First-principles data

Within LC-ωPBE-D3(BJ)/SMD//B3LYP-D4, the aqueous cleavage of the Si-N bond of SiCl(OH)2-NHSiH3 (a cluster model of nitride with leftover Cl) by H3PO4 (3 extra explicit H2O, [etchant] = 1 M, associative pathway) (remark: this method missed its lab check; ωB97M-V's Si-N barriers are far below those from measured etch rates) is found to have a Gibbs energy barrier at 25 °C (largest rise from the reactants or any minimum reached first) of 41.5 kJ/mol and a log10 of the Eyring rate per bond in s⁻¹ (25 °C, 1 mol/L of etchant) of 5.5.
A C atom (in C3H9O3Si; bonded to 3 H and Si; one of 2 alike) of the adsorbed product of the step O-SiMe3* + O3 → O-SiMe2(OOOMe)* (earlier: SiMe3(NMe2) binds at O-H and loses NMe2 as HNMe2) on α-cristobalite SiO2(101) with 4.9 Q³ silanols/nm² (at a coverage of 0.61/nm²) was studied in HSE06 ΔSCF on r²SCAN+rVV10 geometries (remark: its lab check passed, but had no case like this; the product may have lower forms), where its core-level C 1s binding energy (from the vacuum level of the adsorbate-free surface, calibrated to one measured line) equals 289.90 eV.
Within r²SCAN+rVV10, polar orthorhombic HfO2 (space group 29) with cation-site Er at 12.5% and compensating O vacancies on 3.12% of the O sublattice (zero stress, single Hf28Er4O62 SQS, homogeneous polarization switching via the tetragonal phase) (remark: 4f levels left out) is found to have a volume per cation site (at the transition state) of 33.63 Å³ and a computed band gap (at the transition state) of 4.51 eV.
Within RPBE, C interstitial migration in Co (Fm-3m) (ferromagnetic phase, highest saddle-point configuration of the 3D diffusion pathway, 6 Co in the first shell of C) is found to have a Bader charge of C of -0.84 e, a Bader volume of C of 7.9 Å³, a magnetic moment of C of 0.09 μB and a change in total magnetic moment from the perfect crystal of -3.1 μB.
Within HISS, a Si dangling bond (backed by three Si, a centre of the Pb family) near the interface of nitrided SiO2/Si(110) (0.8 Å into Si from interface 1, E_F = E_VBM(Si), H2 molecule reference) (remark: one site in one model; not checked against measurements) is found to have a formation energy from the H-passivated site (charge +1) of 1.04 eV, a formation energy from the H-passivated site (charge 0) of 1.21 eV and a formation energy from the H-passivated site (charge -1) of 2.52 eV.
an isolated K⁰–Rh⁰ atom pair (lowest-energy spin-unrestricted solution found) was studied in scalar-relativistic r²SCAN, where its expectation value of S² (1.2 Å apart) equals 0.00, its expectation value of S² (1.3 Å apart) equals 0.00, its expectation value of S² (1.4 Å apart) equals 0.00, its expectation value of S² (1.5 Å apart) equals 0.00, its expectation value of S² (1.6 Å apart) equals 0.00 and its expectation value of S² (1.8 Å apart) equals 0.00.
Within scalar-relativistic PBE0, an isolated B⁰–W⁰ atom pair (lowest electronic state found, relative to the separated-atom limit) (remark: not checked against measurements; lacks spin-orbit coupling, which matters here) is found to have an interaction energy (0.7 Å apart) of 188.1 eV, an interaction energy (0.8 Å apart) of 110.5 eV, an interaction energy (0.9 Å apart) of 65.48 eV, an interaction energy (1 Å apart) of 39.01 eV, an interaction energy (1.1 Å apart) of 22.93 eV and an interaction energy (1.2 Å apart) of 13.17 eV.
Cd on Ga's site in ZnInGaO4 (R3m) (with the pure elements as reservoirs) was studied in rev-vdW-DF2 with HSE06 band edges (remark: not converged with the cell's size; not checked against measurements), where its formation energy with Fermi level in mid gap equals 3.79 eV and its most stable charge with Fermi level in mid gap equals -1 e.
Tetrakis(dimethylamido)hafnium adsorbed on a full inhibitor layer of CF3COOH (bound by CF3COOH → C2O2F3* + ½ H2; 6.3 per nm²), less one molecule per cell, on clean Ru(0001) surface (cell footprint 1.57 nm²) was studied in rev-vdW-DF2//r²SCAN+rVV10 (remark: not checked against measurements; the adsorbed precursor is ionized, so this holds only at about one per cell), where its molecular adsorption energy (negative if bound) equals -0.76 eV.
Within DFT (r2SCAN), Al on a lattice site in Rh (Fm-3m) is found to have a Bader charge of Al of 2.12 e, a magnetic moment of Al of 0.0 μB, a relaxation volume of -0.2 Å³ and a shortest Al-Rh distance of 2.68 Å.
TiCl4 adsorbed on TiN(111), with a full layer of O in the places of the next N, and H on one O in three (coverage 1.08 per nm², intact) was studied in r²SCAN+rVV10 (remark: not checked against measurements; an idealized termination), where its adsorption energy (negative if bound) equals -0.91 eV.
the reaction Ni(Me-amd)* + H* → Ni* + HMe-amd* on Ni(111) (HMe-amd: N,N'-dimethylacetamidine, Me-amd: N,N'-dimethylacetamidinate) was studied in harmonic transition-state theory on RPBE//rev-vdW-DF2, where its log10 of the forward rate constant in s⁻¹ (200 °C, per site at unit coverages) equals 2.0, its log10 of the forward rate constant in s⁻¹ (300 °C, per site at unit coverages) equals 4.1, its log10 of the forward rate constant in s⁻¹ (400 °C, per site at unit coverages) equals 5.6 and its log10 of the backward rate constant in s⁻¹ (300 °C, per site at unit coverages) equals 11.6.
A Ga atom (bonded to 5 O; 3.54 Å from the defect) at interstitial H (charge -1; as a hydroxyl; nearest metals In at 2.5 Å, In at 2.6 Å, In at 2.6 Å, Ga at 2.9 Å and In at 3.0 Å) in amorphous indium gallium zinc oxide with an atomic ratio of In:Ga:Zn = 1:2:1 was studied in DFT (r2SCAN) (remark: such values missed their lab check; a learned potential made the glass; it may ionize in a larger cell; metals trap two of the electrons, and in HSE06 such forms are almost never as stable as charge +1; includes a lasting rearrangement of the glass), where its quadrupole coupling C_Q of ⁷¹Ga equals -27.7 MHz and its field-gradient asymmetry η equals 0.67.
the reaction IrF6* → IrF5* + F* on Ir(111) precovered with 11.6 Al per nm² (1.03 nm² cell) was studied in RPBE//rev-vdW-DF2 (remark: the surface itself rearranges; the search may have missed a lower arrangement of the layer; no saddle was found on the path; further bonds break past the saddle), where its energy of the proposed path's top relative to the gas-phase reactant equals -5.66 eV.
A Si-for-Hf substitution neighboring an O interstitial in HfZrO4 (Pc) (ordered phase of the alloy, minimum-energy defect configuration at each q) was studied in hybrid DFT (HSE06) (remark: not checked against measurements), where its lowest principal value of the elastic dipole (positive if it expands the crystal) (charge 0) equals -1.6 eV, its middle principal value of the elastic dipole (positive if it expands the crystal) (charge 0) equals 5.2 eV and its highest principal value of the elastic dipole (positive if it expands the crystal) (charge 0) equals 14.2 eV.
Within rev-vdW-DF2, Ni adatom layer on NiAl(110) terminated by both Al and Ni atoms (0.94 nm² of surface per periodic cell) (remark: not checked against measurements) is found to have a mean formation energy per adsorbate (1.1 per nm², against Ni(s)) of 0.96 eV, a mean formation energy per adsorbate (17.0 per nm², against Ni(s)) of 0.17 eV and a mean formation energy per adsorbate (19.2 per nm², against Ni(s)) of 0.23 eV.
An N atom (bonded to H and 2 C, and to W of the surface) of intact adsorbed imidazole on bare W(110) (coverage 0.88 per nm²) was studied in r²SCAN ΔSCF on r²SCAN+rVV10 geometries (remark: its lab check passed, but had no case like this), where its core-level N 1s binding energy (from the Fermi level, calibrated to one measured line) equals 399.77 eV.
fluorite-type PtAl2 (Fm-3m) was studied in RPBE (remark: not checked against measurements), where its squared Drude plasma energy equals 61.6 eV².
CF3C2H4SH adsorbed on bare Mo(110) (1.12 nm² cell, gas at 10 Pa) was studied in transition-state theory on rev-vdW-DF2//r²SCAN+rVV10 (remark: this method missed its lab check on desorption), where its log10 of the equilibrium fractional coverage by the intact molecule, ignoring reactions (250 °C) equals 0.0.
the gas-phase dissociation BCl(OH) → BCl + OH was studied in PBE0-D3(BJ)//ωB97X-D3(BJ) (remark: not checked against measurements), where its bond dissociation energy at 0 K equals 4.83 eV.
The initial uptake of tricarbonyl(trimethylenemethane)ruthenium after the inhibitor acetic acid (100 Pa; a layer with a one-molecule gap in each cell wherever it stays) on uncovered Ru(0001) vs. AlN(0001) with fractional coverages of 0.75 for NH2 and 0.25 for NH3 on the outermost Al sites (p_precursor = 10 Pa) was studied in transition-state theory on optB88-vdW//r²SCAN+rVV10 (no better than guessing on published processes) (remark: r2SCAN+rVV10 missed its lab check on sticking probabilities; first steps on ideal surfaces, not a film's selectivity; this approach missed its lab check on selectivity; uptake on AlN may be too low; uptake on Ru(0001) is rough), where its log10 of the uptake rate on Ru(0001) over that on AlN (150 °C) equals -8.5, its log10 of the uptake rate on Ru(0001) over that on AlN (250 °C) equals -7.2 and its log10 of the uptake rate on Ru(0001) over that on AlN (350 °C) equals -6.3.
Within optB88-vdW//rev-vdW-DF2, the reaction CH3N* → CH2N* + H* on Si-terminated NiSi2(111) (remark: not checked against measurements) is found to have a reaction energy (each species adsorbed separately) of -0.02 eV.
The Sn–vacancy pair in Si (charge -1, spin 1/2, about C2h symmetry, nucleus: Si with 4 Si at 2.36 to 2.38 Å, 6.69 Å from the atom with the most spin, mean of 2 alike) was studied in DD-PBE0 on HSE06 geometries (remark: sensitive to the k-mesh), where its net spin on the atom (in its Voronoi cell) equals -0.004 electrons.
Within transition-state theory on optB88-vdW//r²SCAN+rVV10, tetrakis(dimethylamido)hafnium adsorbed on a full inhibitor layer of ethanethiol (bound by EtSH + OH* → C2H5S* + H2O; 3.3 per nm²), less one molecule per cell, on OH-terminated amorphous HfO2 (6.7 OH nm⁻²) (cell footprint 1.19 nm²) (remark: not checked against measurements; one patch of a glass that a learned potential made; with estimated vibrations) is found to have a Arrhenius activation energy of molecular desorption (250 °C) of 1.38 eV, a log10 of the rate constant of molecular desorption in s⁻¹ (150 °C) of 2.7, a log10 of the rate constant of molecular desorption in s⁻¹ (250 °C) of 5.8 and a log10 of the rate constant of molecular desorption in s⁻¹ (350 °C) of 7.9.
Within RPBE//r²SCAN+rVV10, the removal of one surface atom as NH3(g) on β-Si3N4(0001) terminated with 6.0 NH2 and 6.0 NH per nm², at an adsorbed HCl coverage of 5.3 per nm² (simulation cell with a 1.50 nm² cross-section parallel to the surface) (remark: not checked against measurements; an upper bound) is found to have a removal energy (at the easiest site found, with any ligands taken from the surface) of 0.76 eV.
An O atom (bonded to 3 In and 1 Ga; 3.66 Å from the defect) at an O vacancy holding two H (charge +2; as one H on metal and a hydroxyl; the missing O was bonded to 2 In, 1 Ga and 1 Zn; nearest metals Zn at 1.9 Å, In at 2.2 Å, Ga at 2.4 Å, In at 2.6 Å and Zn at 3.2 Å) in amorphous indium gallium zinc oxide with an atomic ratio of In:Ga:Zn = 2:1:2 was studied in LAK on r²SCAN geometries (remark: such values missed their lab check; a learned potential made the glass), where its quadrupole coupling C_Q of ¹⁷O equals 2.31 MHz.
the aqueous Sn(OH)3-OSn(OH)3 + HF2⁻ reaction (Sn–O cleavage, SnO2 cluster model) (no further explicit waters, etchant at 1 mol/L, an alternative to the lowest path found, a path on which the metal first binds the new group) was studied in LC-ωPBE-D3(BJ)/SMD//B3LYP-D4 (remark: this method missed its lab check; the metal has fewer neighbors than in many solids, so may react far more easily than its film; the metal may hold too few waters; with so few waters the separated reactants lie too high, so the etchant seems too reactive; ωB97M-V's barriers on metals are below measured ones; forms with a further bridge, which can be much lower, were left out), where its Gibbs energy barrier at 25 °C (largest rise from the reactants or any minimum reached first) equals 106.0 kJ/mol.
Within rev-vdW-DF2, the band of the bend of GeH bonded to two Ge (mixed with the bend of H bonded to two Ge; the lower in wavenumber of 2 such; one mode per cell) at the reacting site after the step H* + H* → H2(g) (with both atoms from the first of two neighbouring top atoms that aren't dimerised (GeH-H and GeH-H); each site atom also has an outer H) on H-passivated Ge(001)-2×1 (cell covering 2.6 square nanometres) (remark: not checked against measurements; the product may have lower forms) is found to have an infrared intensity (per cell, field normal to the surface) of 0.1 km/mol.
Within CCSD(T)//ωB97X-D3(BJ), the formation of the TeF2⁺/F⁻ ion pair in electron collisions with free TeF3 molecules (remark: not checked against measurements) is found to have a thermochemical threshold energy at 0 K of 9.11 eV.
the reaction COOH* → CO2* + H* on Sc/Si-terminated ScSi(010) (axes c < a < b) was studied in rev-vdW-DF2 (remark: not checked against measurements; the program warned about an electronic state), where its reaction energy (each species adsorbed separately) equals -1.32 eV.
Within DFT (r2SCAN), InP (F-43m) with Cd on 3.7% of the In sites (7.3×10²⁰ cm⁻³) (periodic array of neutral dopants, at the undoped r2SCAN+rVV10 lattice, no spin-orbit coupling) (remark: the same calculation in HSE06 missed its lab check) is found to have a computed change in the band gap (undoped host with as many holes in jellium) of 0.014 eV, a rise of the absorption edge (undoped host with as many holes in jellium) of 0.373 eV, an optical effective mass (undoped host with as many holes in jellium) of 0.520 m_e and a unscreened plasma energy (undoped host with as many holes in jellium) of 1.39 eV.
An O vacancy holding one H (charge 0; with one electron trapped on metals) in amorphous In-Ga-Zn oxide (In:Ga:Zn = 3:2:1) was studied in LAK on r²SCAN geometries (remark: not checked against measurements; a learned potential made the glass; such forms are almost never the stable ones; most sites may ionize in a larger cell), where its standard deviation of the whole ESR pattern from In, Ga and H hyperfine splittings (mean over 7 sites) equals 281.7 mT, its standard deviation of the whole ESR pattern from In, Ga and H hyperfine splittings (lowest of 7 sites) equals 67.9 mT, its standard deviation of the whole ESR pattern from In, Ga and H hyperfine splittings (highest of 7 sites) equals 544.7 mT and its scatter (1σ) of the standard deviation of the whole ESR pattern from In, Ga and H hyperfine splittings (over 7 sites) equals 184.5 mT.